Calculated properties

| Compound | Space group | Method | Remark | ΔH_mix relative to MgMnIn₄S₈ (R3m) and MgMnIn₄Se₈ (R3m) [meV/atom] |
|---|---|---|---|---|
| MgMnIn₄Se₇S | Cm | r²SCAN | doubtful: it includes the strain energy of another functional's geometry | 8.995 |